Calculated properties

[DFT (PBE)] ScGa₃Al₄N₈ (R3̄m): formation energy = -0.8 eV per atom